Compound & Space group & Case & Method & Remark & Result \\
\hline
bare a-HfO₂ & - & Br atom (bonded to Hf of the surface) of reacted HBr (split into Br (on Hf) and H (on O)), coverage 0.84 per nm² & PBEsol ΔSCF on r2SCAN+rVV10 geometries & its lab check passed, but had no case like this; one small patch, and a learned potential made the glass; other products may be lower & core-level Br 3d5/2 binding energy (from the vacuum level of the adsorbate-free surface, calibrated to one measured line) 73.93 eV \\
amorphous In-Ga oxide (In:Ga = 3:1) & - & In atom (bonded to 6 O; 2.98 Å from the defect) at interstitial H (charge -1; as H on metal; nearest metals Ga at 1.6 Å, In at 2.3 Å, In at 3.0 Å, Ga at 3.4 Å and In at 3.5 Å) & LAK on r2SCAN geometries & such values missed their lab check, which had only other elements; a learned potential made the glass; usually not the lowest form at this charge; includes a lasting rearrangement of the glass & quadrupole coupling C_Q of ¹¹⁵In -193 MHz \\
interstitial O near the interface of HfO2 on GaN(0001) & - & 0.5 Å into the GaN from interface 1, the Ga face, (0001), of GaN against HfO2, bonded to 4 Ga at charge +1, bonded to 1 Ga + 1 Hf + 1 N at charge 0 & hybrid DFT (HSE06) & one site in one model; includes a wider rearrangement of the stack; the defect moves or rebonds away from this site; its depth differs with its charge; this method missed its lab check; includes rebonding & vertical level above valence band of GaN (charge +1 to 0) 3.35 eV; relaxation energy after the vertical transition (charge +1 to 0) 1.93 eV; mass-weighted displacement ΔQ between the charge states (+1/0) 18.8 amu^½ Å \\
CoSi & P213 & free-standing 0.76 nm thick (111) film, 12 atomic layers, unlike faces with the top one Co-terminated and cut 0.71 Å above the next Si layer, with 3 O atoms/nm² adsorbed in an ordered layer on the top face & PBEsol on rescaled r2SCAN geometries & not checked against measurements & adsorption energy per O atom (against ½ O2, negative if bound, without zero-point energy) -3.25 eV \\
F/Si(110) at a coverage of one F on every top-layer Si atom & - & etch step F2(g) → F (on a further Si) + F (on the site's neighbour Si), with the surface's Si-Si parted (the first reaction of F2 near the Si-Si chain bond of (*Si)(*SiF)2SiF), 1.25 nm² cell & rev-vdW-DF2//r2SCAN+rVV10 & r2SCAN+rVV10 missed its lab check on barriers; a lower path may exist; another bond may react more easily & activation barrier (from the adsorbed state) 0.09 eV; transition-state energy (relative to the separated reactants) -0.01 eV; reverse barrier 6.48 eV; overall barrier (largest rise from any state to a later one) 0.09 eV \\
indium phosphide & - & platinum substituting for indium (PtIn), in its lowest form at each charge & DD-r2SCAN & the spin is unsure & lowest principal value of the elastic dipole (positive if it expands the crystal) (charge +1, Fermi level at the valence band top) -8.9 eV; middle principal value of the elastic dipole (positive if it expands the crystal) (charge +1, Fermi level at the valence band top) -4.1 eV; highest principal value of the elastic dipole (positive if it expands the crystal) (charge +1, Fermi level at the valence band top) -4.1 eV \\
Mn diffusion along the Σ3 (112)[1-10] symmetric tilt grain boundary in fcc Cu & - & - & RPBE & the same calculation in r2SCAN missed its lab check & energy of the substitutional Mn above the most stable state of Mn there 0.00 eV; energy of the pair of substitutional Mn and a vacancy on Cu sites above the most stable state of Mn there 0.68 eV; energy of the Mn interstitial or interstitialcy above the most stable state of Mn there 1.06 eV \\
silicon carbide & #186 & Si-site In at the C core of the vacancy-type Frank partial dislocation, 4H polytype, Burgers vector 1/4[0001], line along ⟨11-20⟩, fault plane (0001), lowest core structure found, one defect per 12.3 Å of line & dielectric-dependent r2SCAN hybrid on r2SCAN geometries & the same calculation in r2SCAN missed its lab check in Si & binding energy to the dislocation (positive if they attract, charge -1) 1.80 eV \\
gallium antimonide & - & nickel substituting for gallium (NiGa), net spin 2 μB at charge -1 and 1 μB at charge -2 & HISS & such barriers missed their lab check, and real ones can be far lower & classical capture barrier from the configuration-coordinate curves (electron capture at charge -1) 0.29 eV; Marcus capture barrier (electron capture at charge -1) 0.19 eV; Marcus capture barrier (hole capture at charge -2) 0.56 eV \\
Hf₀.₅Zr₀.₅O₂ (polar orthorhombic, No. 29) doped with Sr and W on 6.25% and 6.25% of the cation sites respectively & - & stress-free, one quasi-random Hf14Zr14Sr2W2O64 cell, single domain, axis 1 the long one and 3 along the polarization as counted from fluorite & hybrid DFT (HSE06) & not checked against measurements & elastic constant C11 247 GPa; elastic constant C22 361 GPa; elastic constant C33 363 GPa; elastic constant C23 115 GPa; elastic constant C13 70 GPa; elastic constant C12 92 GPa \\
TiAlN2 & I41/amd & He trapped at a vacancy of Ti, He next to 6 N, one Al atom moved from its own site to a site of Ti & DFT (r2SCAN) & - & shortest He-N distance 2.17 Å; distance of He from the nearest ideal Al site (a vacated one) 0.01 Å \\
O interstitial (O_i) near the interface, o-Hf₀.₅Zr₀.₅O₂(100) on a-SiO₂ & - & 0.2 Å into the orthorhombic Hf0.5Zr0.5O2 from interface 1, bonded to 1 Hf + 2 Zr at charge +1, bonded to 1 Hf + 2 Zr at charge -2, Fermi level at the VBM of orthorhombic Hf0.5Zr0.5O2, against O2 molecules & hybrid DFT (HSE06) & one site in one model; the defect moves or rebonds away from this site; not checked against measurements & formation energy (charge +1) -0.76 eV; formation energy (charge 0) 1.04 eV; formation energy (charge -1) 3.80 eV; formation energy (charge -2) 5.00 eV \\
non-crystalline Ga-Zn oxide of metal composition Ga:Zn = 2:1 & - & O atom (bonded to 3 Ga; 2.96 Å from the defect) at interstitial H (charge -1; as a hydroxyl; nearest metals Ga at 2.4 Å, Ga at 2.4 Å, Ga at 2.6 Å, Ga at 2.9 Å and Ga at 3.0 Å) & LAK on r2SCAN geometries & such values missed their lab check; a learned potential made the glass; metals trap two of the electrons; includes a lasting rearrangement of the glass & quadrupole coupling C_Q of ¹⁷O 4.18 MHz \\
a single Co adatom at an A step (with a square microfacet) of Zr(0001) & - & - & transition-state theory on PBEsol & the same calculation in r2SCAN+rVV10 missed its lab check on barriers; relaxed in another spin state, of nearly the same energy; functionals disagree on its spin; the prefactor is assumed, and may be tenfold off & rate per path of descending the step by a hop (25 °C) 1.6e+07 s⁻¹; rate per path of descending the step by a hop (100 °C) 1.9e+08 s⁻¹; rate per path of descending the step by a hop (250 °C) 3.1e+09 s⁻¹; rate per path of descending the step by a hop (400 °C) 1.5e+10 s⁻¹ \\
step N₂O* → N₂* + O* on DMBD-precovered Ru(0001) (1.3 DMBD/nm²) & - & 1.59 nm² cell, dmbd: 2,3-dimethylbutadiene & r2SCAN+rVV10//rev-vdW-DF2 & the same calculation in rev-vdW-DF2 missed its lab check on clean surfaces' barriers; the clean surface's value is doubtful; the clean surface's cell may differ in width & energy of the transition state less that on the clean surface, both relative to the gas 0.09 eV \\
IGZO & #10 & gallium–oxygen defect pair (Ga_{Zn}–Oᵢ), with its cations ordered, net spin 0 μB at charge +1 and 1 μB at charge 0, in a metastable form at charge +1 & hybrid DFT (HSE06) & a lower electronic state was found; one charge is never the lowest (negative U); the pair isn't bound at some charges; such values missed their lab check & relaxation energy (charge +1, from the geometry of charge 0) 2.80 eV \\